The (100) surface plane of lanthanum yttrium selenide (LaY3Se6) (space group P2_1/m, monoclinic) (outermost layer Se, subsurface Y, Se and Se, from the bulk band edges) was studied in HSE06, where its CBM depth below vacuum equals 4.0 eV.
Interstitial S in perovskite BaZrS3 (space group Pnma) (in the growth that favours it most) was studied in r2SCAN+rVV10 with HSE06 band edges (remark: further charges may be stable), where its formation energy with the Fermi level at midgap equals 0.95 eV.
Within DD-RSH-CAM, a Na monovacancy (V_Na) in NaLi3SiO4 (space group I4_1/a, tetragonal) (remark: further charges may be stable) is found to have an ε(0/-1) − E_v of 2.47 eV and an E_c − ε(0/-1) of 6.76 eV.
Br replacing Te (Br_Te) in alpha-gallium germanium telluride was studied in r2SCAN+rVV10 with HSE06 band edges (remark: further charges may be stable), where its ZPL energy for hole capture by the -1 charge state equals 0.62 eV, its relaxation energy E_rel (hole capture, initial charge -1) equals 0.36 eV, its average vibrational quantum for hole capture by a center of charge -1 equals 14 meV, its lower-bound estimate of the Huang–Rhys parameter S for hole trapping in charge state -1 equals 25.0 and its classical barrier height E_b for nonradiative h⁺ capture at q = -1 equals 0.04 eV.